DFT results

crystal	symmetry	functional	result
Ca₂LaGa₆	P6/mmm	r2SCAN meta-GGA	free-carrier plasma frequency 2.88 eV; Fermi-surface rms average of vF 4.70 ×10⁵ m/s; product of electrical resistivity ρ and carrier mean free path λ 30.4 ×10⁻¹⁶ Ω m²; plasma frequency along the direction where it is lowest 2.86 eV; max. plasma freq. 2.92 eV; ρλ product along the best axis 26.8 ×10⁻¹⁶ Ω m²
Co₇Rh₃	C2/m	r2SCAN meta-GGA	free-carrier plasma frequency 5.77 eV; Fermi-surface rms average of vF 4.43 ×10⁵ m/s; product of electrical resistivity ρ and carrier mean free path λ 8.06 ×10⁻¹⁶ Ω m²; plasma frequency along the direction where it is lowest 5.48 eV; max. plasma freq. 5.97 eV; ρλ product along the best axis 6.95 ×10⁻¹⁶ Ω m²
La₃VN₅	I4/mcm	r2SCAN meta-GGA	free-carrier plasma frequency 2.01 eV; Fermi-surface rms average of vF 2.43 ×10⁵ m/s; product of electrical resistivity ρ and carrier mean free path λ 32.7 ×10⁻¹⁶ Ω m²; plasma frequency along the direction where it is lowest 1.69 eV; max. plasma freq. 2.15 eV; ρλ product along the best axis 29.4 ×10⁻¹⁶ Ω m²
L12 Ag₃Au	Pm3̄m	r2SCAN meta-GGA	free-carrier plasma frequency 8.52 eV; Fermi-surface rms average of vF 13.9 ×10⁵ m/s; product of electrical resistivity ρ and carrier mean free path λ 9.85 ×10⁻¹⁶ Ω m²